crystal  case  functional  remark  isotropic ¹¹B hyperfine coupling constant [MHz]  ¹¹B anisotropic hyperfine constant b (A∥ = a + 2b) [MHz]
h-BN  $\mathrm{Be_{B}}$-$\mathrm{Va_{N}}$ complex, at the measured lattice, charge +1, spin 1/2, about Cs symmetry, nucleus: B with 3 N at 1.43 to 1.48 Å, 2.38 Å from the atom with the most spin, mean of 2 alike  hybrid DFT (HSE06)  this charge is never the stable one; in a test radical the isotropic part was over 25% off the all-electron value  10.6  1.43